First-principles data

When a slab cut parallel to the (11-20) plane of YAu2In (thickness t ≈ 9 Å (ordered-cell indices), Pd substitution at the outermost Au sites) is calculated with HSE06, the work function is 3.86 eV.
We ran r2SCAN on the (100) surface of Hg2Zn3S5 (Imm2) (7.8 Å film) and found that its surface energy is 0.37 J/m².
When Ni3AuInBi (P3m1) is calculated with PBEsol, the volume is 15.3 Å³ per atom.
We ran PBEsol on a neutral native N interstitial (N_i) in CrN2 (P-6m2) (36-atom supercell) (remark: doubtful: the moment doesn't fit the electron count, so bands are partly filled on this k-mesh) and found that its theoretical gap between filled and empty levels is 0.000 eV.
When Y3CuSnSeS6 (P1) (middle dopant pair) is calculated with HSE06, the theoretical widest gap near the Fermi level is 2.552 eV, the theoretical gap between filled and empty levels is 2.552 eV and the interaction energy of the pair (negative for attraction) is -0.034 eV.
When Pd5Zn(10-10) (P-62m) (slab thickness = 12.3 Å) is calculated with PBEsol, the work function is 4.81 eV.
When BiPTe (Pnma) is calculated with BEEF-vdW (remark: doubtful: it includes the strain energy of another functional's geometry), the formation energy is 0.11 eV per atom.
When HfZrAg(100) (P4/nmm) (slab thickness = 6.2 Å) is calculated with HSE12 (remark: doubtful: it includes the strain energy of another functional's geometry), the surface energy is 1.74 J/m².
When Fe3Co2Pt4(001) (C2/m) (slab thickness = 15.0 Å) is calculated with PBEsol, the surface energy is 2.42 J/m².
When a neutral vacant Hf site (Va_Hf) (15-fold site) in Hf5Pt3 (I4/mcm) (Hf-rich case, periodic cell with 32 atoms) is calculated with mBEEF (remark: doubtful: it includes the strain energy of another functional's geometry), the formation energy is 2.85 eV.
When a neutral Al antisite on the La site (Al_La) in La2Ag3GaAl4 (P-4m2) (30-atom supercell) is calculated with LDA, the density of states within about 0.4 eV of the Fermi level is 0.466 states/eV per atom.
When Cu-site Ge (Ge_Cu) in chalcopyrite CuBSe2 (I-42d) (1 of 10 replaced) is calculated with r2SCAN, the net spin moment of the cell is 1 μB and the largest spin moment on one atom is 0.273 μB.
When KSnF3(10-11) (R-3) (slab thickness = 16.0 Å) is calculated with HISS, the ionization energy is 6.05 eV.
When Sc3AgRh2Ge3 (Amm2) is calculated with PBEsol (remark: doubtful: the cell and its end members may not have kept one structure), the energy of mixing from ScRhGe and ScAgGe in the P-62m structure is 27.00 meV/atom.
We ran SCAN on Ir-site Na (Na_Ir) in Ca5Ir3O12 (P-62m) (1 of 6 replaced) and found that its density of states within about 0.4 eV of the Fermi level is 0.544 states/eV per atom.
When TiVAs (P4/nmm) is calculated with MACE-MPA-0 (machine-learned potential), the formation energy is -0.76 eV per atom.
When AgGaSTe(010) (Cc) (slab thickness = 12.7 Å) is calculated with PBEsol, the surface energy is 0.32 J/m².
When YbCo3 (R-3m) is calculated with PBEsol (remark: doubtful), the density of states within about 0.4 eV of the Fermi level is 2.455 states/eV per atom.
We ran PBEsol on a two-dimensional (2D) nanosheet of HfSnSSe3 and found that its electron affinity is 5.42 eV.
When Ta4VPd (Amm2) is calculated with MACE-MPA-0 (machine-learned potential), the formation energy is -0.08 eV per atom.
We ran HSE06 on RhCo2(100) (P4/nmm) (slab thickness = 5.2 Å) and found that its theoretical band gap is 0.00 eV.
When a neutral H interstitial defect (H_i) in ScPbIO6 (P312) (27-atom supercell) is calculated with LAK, the net spin moment of the cell is 1 μB and the largest spin moment on one atom is 0.167 μB.
When Ti3Co2(110) (P4/mmm) (slab thickness = 8.3 Å) is calculated with r2SCAN+rVV10 (remark: doubtful), the work function is 4.18 eV.
When Ca9Sn3O2 (P-3m1) is calculated with CAM-B3LYP+SOC, the theoretical widest gap near the Fermi level is 2.782 eV and the theoretical gap between filled and empty levels is 2.782 eV.